Computed values

## hydroxylated α-cristobalite SiO2(101) (single silanols, 4.9 OH/nm²), reaction O-SiH2I* + OH → O-SiHI* + H2O (hydrogen abstraction by a radical; following O-H* + SiH2I2 → O-SiH2I* + HI; the grafted Si is bonded to one O of the surface), 1.63 nm² supercell
transition-state theory on HSE06-D3(BJ)//r2SCAN+rVV10 with a CCSD(T) cluster correction results
remark: not checked against measurements; a lower path may exist; depends by tenths of an eV on whether the radical is hydrogen-bonded; depends on whether the radical takes a hydrogen bond; the saddle may be that of another motion
base-10 logarithm of the forward reaction rate constant (s⁻¹) from the adsorbed complex at 400 °C: 12.0

## (110) surface of silicon with every outermost atom terminated by a single hydrogen atom, etch step (*Si)SiCl3 → *SiCl + SiCl2(g) (SiCl2 leaving; once the site has reacted with 2 HCl), 1.25 nm² surface cell
transition-state theory on rev-vdW-DF2//r2SCAN+rVV10 results
remark: r2SCAN+rVV10 missed its lab check on barriers; a higher saddle may lie on the way; a lower path may exist; other bonds change too
base-10 logarithm of the rate constant k (s⁻¹) for crossing the activation barrier at 25 °C: 0.1
base-10 logarithm of the rate constant k (s⁻¹) for crossing the activation barrier at 250 °C: 5.5
base-10 logarithm of the rate constant k (s⁻¹) for crossing the activation barrier at 600 °C: 8.4

## (111) surface of germanium with every outermost atom terminated by a single hydrogen atom, etch step (*Ge)GeBr3 + HF(g) + H2O(g) → *GeH + GeBr3F(g) + H2O(g) (HF breaking the last Ge-Ge back bond, with H2O as the proton's relay), 1.25 nm² surface cell
transition-state theory on RPBE//r2SCAN+rVV10 results
remark: r2SCAN+rVV10 missed its lab check on barriers; a lower path may exist
log10 k (k in s⁻¹, reaction from the adsorbed state, 25 °C): -32.2

## β-Si3N4(0001) (NH2: 6.0/nm², NH: 6.0/nm²), reaction N-H* + SiH3Cl → N-SiH3* + HCl (first ligand exchange), 1.50 nm² supercell
transition-state theory on rev-vdW-DF2//r2SCAN+rVV10 results
remark: r2SCAN+rVV10 missed its lab check on barriers; the products lie above the transition state
base-10 logarithm of the rate constant (in s⁻¹) for surmounting the barrier from an intermediate at 300 °C: 9.0
base-10 logarithm of the rate constant (in s⁻¹) for surmounting the barrier from an intermediate at 400 °C: 9.5